First-principles data

We ran DFT-PBEsol on Mn substituting for Ag in AuAgTe4 (P2/c) (1 in 4) (remark: doubtful: the moment doesn't fit the electron count, so bands are partly filled on this k-mesh) and found that its net magnetic moment of the simulation cell (spin only) is 2.878 μ_B and its largest local spin magnetic moment μ$_{spin}$ is 2.768 μ_B.
We ran PBE+D3(BJ) on neutral antisite S on the W sublattice ($\mathrm{S_{W}}$) in Mo1 S4 W1 (R3m) (simulation box of 24 atoms) (remark: doubtful) and found that its net magnetic moment of the simulation cell (spin only) is 0.375 μ_B and its largest local spin magnetic moment μ$_{spin}$ is 0.053 μ_B.
When N substituting for O (next to 2 Mg and 2 Zn) in MgZn2O3 (Cmc21) (16.7% N) is calculated with DFT-PBEsol, the net magnetic moment of the simulation cell (spin only) is 1 μ_B and the largest local spin magnetic moment μ$_{spin}$ is 0.397 μ_B.
We ran PBE0 on Bi at the Se position ($\mathrm{Bi_{Se}}$) (site 2 of 3) in Ga3 In1 Se3 Te1 (P3m1) (x_Bi = 8.33%) (remark: doubtful: differences from other cells or methods may come from unequal k-meshes, smearings or other settings) and found that its net magnetic moment of the simulation cell (spin only) is 0.000 μ_B and its largest local spin magnetic moment μ$_{spin}$ is 0.001 μ_B.
We ran DFT-PBE on Ta at the Hf position ($\mathrm{Ta_{Hf}}$) (site 1 of 2) in Hf3 S8 Zr1 (P-3m1) (on 1 of 9 sublattice sites) (remark: doubtful: the moment doesn't fit the electron count, so bands are partly filled on this k-mesh) and found that its net magnetic moment of the simulation cell (spin only) is 0.592 μ_B and its largest local spin magnetic moment μ$_{spin}$ is 0.365 μ_B.
We ran optB88-vdW on Li substituting for Mg (site 3 of 5) in Mg7ZnO8 (P2/m) (7.14% Li) (remark: doubtful: the moment doesn't fit the electron count, so bands are partly filled on this k-mesh) and found that its net magnetic moment of the simulation cell (spin only) is 0.837 μ_B and its largest local spin magnetic moment μ$_{spin}$ is 0.120 μ_B.
When Sb substituting for Se in CdSeO3 (Pnma) (25% Sb) is calculated with DFT-PBEsol, the net magnetic moment of the simulation cell (spin only) is 1 μ_B and the largest local spin magnetic moment μ$_{spin}$ is 0.132 μ_B.
We ran DFT-r2SCAN on Sn at the In position ($\mathrm{Sn_{In}}$) in Al1 In1 S3 (P6$_{3}$/mmc) (x_Sn = 12.5%) (remark: doubtful: the moment doesn't fit the electron count, so bands are partly filled on this k-mesh) and found that its net magnetic moment of the simulation cell (spin only) is 0.556 μ_B and its largest local spin magnetic moment μ$_{spin}$ is 0.127 μ_B.
When Si substituting for N in CuAu-ordered AlGaN2 (P-4m2) (1 in 16) is calculated with DFT (LDA), the net magnetic moment of the simulation cell (spin only) is 0.999 μ_B and the largest local spin magnetic moment μ$_{spin}$ is 0.197 μ_B.
We ran DFT-PBEsol on Ga at the Zn position ($\mathrm{Ga_{Zn}}$) in Ag2 O4 Zn1 (I4$_{1}$/amd) (on 1 of 4 sublattice sites) (remark: doubtful) and found that its net magnetic moment of the simulation cell (spin only) is 0.219 μ_B and its largest local spin magnetic moment μ$_{spin}$ is 0.011 μ_B.
We ran DFT-PBEsol on N at the O position ($\mathrm{N_{O}}$) (site 2 of 3) in Ge1 O8 Si3 (C2/m) (x_N = 12.5%) and found that its net magnetic moment of the simulation cell (spin only) is 1 μ_B and its largest local spin magnetic moment μ$_{spin}$ is 0.553 μ_B.
When a neutral vacant C site ($\mathrm{Va_{C}}$) in magnesite (MgCO$_{3}$) (simulation box of 40 atoms) is calculated with DFT-PBE, the net magnetic moment of the simulation cell (spin only) is 4 μ_B and the largest local spin magnetic moment μ$_{spin}$ is 1.020 μ_B.
When P substituting for O in Ge2N2O (Cm) (1 in 6) is calculated with DFT-PBE, the net magnetic moment of the simulation cell (spin only) is 1 μ_B and the largest local spin magnetic moment μ$_{spin}$ is 0.880 μ_B.
We ran AM05 on a neutral vacant O site ($\mathrm{Va_{O}}$) (site 2 of 2) in Na5 O6 Re1 (C2/m) (simulation box of 36 atoms) and found that its net magnetic moment of the simulation cell (spin only) is 2 μ_B and its largest local spin magnetic moment μ$_{spin}$ is 0.696 μ_B.
When Cl at the S position ($\mathrm{Cl_{S}}$) (next to 3 Hf) in Hf1 S2 Se2 Zr1 (P3m1) (+1% biaxial strain in the (0001) plane, 1/8 doping) is calculated with PBE+D3(BJ) (remark: doubtful), the net magnetic moment of the simulation cell (spin only) is 0.466 μ_B and the largest local spin magnetic moment μ$_{spin}$ is 0.081 μ_B.
When a neutral P vacancy (site 5 of 6) in In3Ga2AlP6 (P3m1) (36-atom cell) is calculated with DFT-PBEsol (remark: doubtful: two programs disagree under PBEsol), the net magnetic moment of the simulation cell (spin only) is 0.938 μ_B.